Within r2SCAN meta-GGA, CaCuF5 [C2/c] is found to have a shear modulus of elasticity of 32.7 GPa, a modulus of elasticity in tension of 85.5 GPa, a Poisson's ratio σ of 0.31, a volumetric mass density of 3.42 g/cm^3, a bulk modulus under hydrostatic loading of 73.5 GPa and an elastic anisotropy (universal index) of 4.5. Within r2SCAN meta-GGA, Sc4CuZn2Ga [R-3m] is found to have a shear modulus of elasticity of 48.8 GPa, a modulus of elasticity in tension of 123 GPa, a Poisson's ratio σ of 0.26, a volumetric mass density of 5.08 g/cm^3, a bulk modulus under hydrostatic loading of 86.4 GPa and an elastic anisotropy (universal index) of 1.2.